| Compound | Space group | Case | Theory | WF [eV] |
|---|---|---|---|---|
| Ti2Cu2GeSi | P4/nmm | (001) surface | r²SCAN | 3.5 |
| Sc5Hg2B8 | P-3m1 | (0001) surface | r²SCAN | 4.3 |
| HfBe2C2 | P-3m1 | (01-11) surface | r²SCAN | 3.6 |
| LaCuSi (112̄4) | P6₃/mmc | - | r²SCAN | 3.2 |
| Ni₂Pd₄Cu₃In₃ (103) | P4/mmm | - | r²SCAN | 4.5 |
| NbV2O6 | P42/mnm | (110) surface | r²SCAN | 5.2 |
| ZrTiN₂ (101̄0) | P6₃/mmc | - | r²SCAN | 3.4 |
| Ni8Ru | I4/mmm | (301) surface | r²SCAN | 5.0 |
| BaSrScGaSnO₃ (102) | P4/nmm | - | r²SCAN | 2.2 |
| La₃Ge₂ (112̄6) | R3̄ | - | r²SCAN | 2.8 |
| Ta2Os5Ga2 | Cmcm | (001) surface | r²SCAN | 4.7 |
| Ta2N3 | P63/mmc | (0001) surface | r²SCAN | 6.4 |